Task: estimate the PBEsol on r2SCAN+rVV10 geometries result for rutile TiO2 ((101) film at +1% biaxial strain, space group P1, the ideal rutile cell's axes) (remark: this method missed its lab check; its symmetry isn't settled).
Answer: optical permittivity along a 7.21, optical permittivity along b 7.25 and optical permittivity along c 8.83

Q: What does LDA give for rutile TiO2 with 2 Al for Ti and 1 O vacancy in 16 formula units (lowest arrangement found, (001) film clamped to the lattice of RuO2, space group Fmm2, the ideal rutile cell's axes a ≤ b) (remark: the same calculation in PBEsol on the r2SCAN+rVV10 structure missed its lab check; the rutile cell can't hold a distortion that may lower it)?
A: The optical permittivity along a is 6.45, the optical permittivity along b is 6.45 and the optical permittivity along c is 7.69.

Task: estimate the PBEsol result for rutile TiO2 with 1 Ti replaced by Sn in a supercell of 8 formula units ((001) film at -2% biaxial strain, space group C2/m, the ideal rutile cell's axes a ≤ b) (remark: the same calculation in PBEsol on the r2SCAN+rVV10 structure missed its lab check; functionals give different space groups).
Answer: optical permittivity along a 6.94, optical permittivity along b 6.94 and optical permittivity along c 8.02

Task: estimate the LDA result for Ba-alloyed SrTiO3 perovskite with 1 Ba on the Sr sublattice per 4 formula units ((001) film at +2% biaxial strain, space group Pm, pseudocubic axes a ≤ b) (remark: the same calculation in PBEsol on the r2SCAN+rVV10 structure missed its lab check; functionals give different space groups; for one orientation of the dopants).
Answer: optical permittivity along a 5.80, optical permittivity along b 5.80 and optical permittivity along c 6.22

Task: estimate the LDA result for perovskite SrTiO3 with 2 substitutional Sc_Ti and 1 V_O in 4 formula units (lowest arrangement found, stress-free, space group Cm, pseudocubic axes a ≤ b ≤ c) (remark: the same calculation in PBEsol on the r2SCAN+rVV10 structure missed its lab check).
Answer: optical permittivity along a 4.82, optical permittivity along b 4.88 and optical permittivity along c 4.62

Q: What does PBEsol on r2SCAN+rVV10 geometries give for oxygen-deficient Al-doped rutile TiO2 (2 Ti-site Al and 1 O vacancy in 8 f.u.) (lowest arrangement found, (100) film at -2% biaxial strain, space group P1, the ideal rutile cell's axes) (remark: this method missed its lab check)?
A: The optical permittivity along a is 5.68, the optical permittivity along b is 5.46 and the optical permittivity along c is 6.52.

Task: estimate the PBEsol on r2SCAN+rVV10 geometries result for Sr2TiO4 (Ruddlesden-Popper) ((001) film at +0.5% biaxial strain, space group I4/mmm, the ideal Ruddlesden-Popper cell's axes a ≤ b) (remark: this method missed its lab check).
Answer: optical permittivity along a 5.12, optical permittivity along b 5.12 and optical permittivity along c 4.82

Q: What does LDA give for SmAlO3 perovskite (stress-free, space group Pnma, pseudocubic axes a ≤ b ≤ c) (remark: the same calculation in PBEsol on the r2SCAN+rVV10 structure missed its lab check)?
A: The optical permittivity along a is 4.31, the optical permittivity along b is 4.46 and the optical permittivity along c is 4.46.